Simulation summary

According to DFT-HSE06, Ga substituting for Sn in SiSn (Pmna) (1 in 16) has a substitution energy of -0.4 eV.

At the DFT-PBEsol level, Ni substituting for Mg (11-fold site) in Mg9Si5 (P63/m) (1 in 18) shows a substitution energy of 0.8 eV.

According to r2SCAN+rVV10, Sb_Te (site 3 of 4) in molybdenum vanadium telluride (Mo₃VTe₈) (P-6m2) (1/24 substitution) has a substitution energy of 1.2 eV.

According to PBEsol+D3, Pb_In (site 1 of 2) in indium aluminum arsenide (In₃AlAs₄) (Amm2) (1/12 substitution) (remark: doubtful: it includes the strain energy of another functional's geometry) has a substitution energy of 1.2 eV.

According to PET-OMat-S (machine-learned potential), Sb substituting for Sc (8-fold site) in Sc5Ge3 (P63/mcm) (1 in 20) has a substitution energy of 2.1 eV.

At the r2SCAN+SOC level, Sc substituting for Zr in YZr3N4 (Pm-3m) (1 in 12) (remark: doubtful) shows a substitution energy of -0.5 eV.

According to r2SCAN+rVV10, Mn substituting for Si in Pt2Si (I4/mmm) (1 in 8) (remark: doubtful: the cell's symmetry or starting geometry may have kept it from a lower structure) has a substitution energy of 1.0 eV.

According to rev-vdW-DF2, Ga substituting for In in BaCu2InS4 (I-42m) (1 in 4) (remark: doubtful: it includes the strain energy of another functional's geometry) has a substitution energy of -0.4 eV.

According to DFT-HSE06, Zn_Co in intermetallic HfIrCoIn (F-43m) (1/8 substitution) has a substitution energy of 0.9 eV.

According to DFT-HSE06, In_V in titanium vanadium oxide (Ti₂VO₆) (C222) (1/4 substitution) has a substitution energy of 3.5 eV.

According to DFT (LDA), Ga_Ge in scandium silver germanide (ScAgGe) (P-6m2) (1/12 substitution) (remark: doubtful: it includes the strain energy of another functional's geometry) has a substitution energy of 0.0 eV.

According to mBEEF, Se_O in rhombohedral perovskite KNbO₃ (1/21 substitution) (remark: doubtful: it includes the strain energy of another functional's geometry) has a substitution energy of 4.3 eV.

According to r2SCAN+SOC, Bi_Sn (site 4 of 6) in intermetallic AuCuInSn₃ (P3m1) (1/18 substitution) (remark: doubtful: it includes the strain energy of another functional's geometry) has a substitution energy of 0.3 eV.

At the DFT (LDA) level, Zr substituting for Ca in Ca2PdCuP2 (P-6m2) (1 in 18) (remark: doubtful: it includes the strain energy of another functional's geometry) shows a substitution energy of -0.1 eV.

According to optB88-vdW, Cu_Zn (site 1 of 2) in lanthanum zinc silicide (La₄Zn₃Si₅) (P-6m2) (1/9 substitution) (remark: doubtful: it includes the strain energy of another functional's geometry) has a substitution energy of 0.1 eV.

According to DFT-HSE06, Li_Fe in sodium iron hydride (NaFeH₃) (P6₃/mmc) (1/6 substitution) (remark: doubtful: the cells may differ in a second way, such as a distortion that only some of them made, so their differences needn't come from the stated change) has a substitution energy of -3.7 eV.